Calculated properties

- 2H-MoSe2, Vac_Se^{0} defect, 24-atom cell: PBE0@PBE theoretical max. energy gap near E_F 1.402 eV, theoretical energy of the lowest unoccupied state relative to the highest occupied state 1.402 eV [expt.: undoped MoSe2 (P63/mmc): band gap = 1.1 eV (indirect)]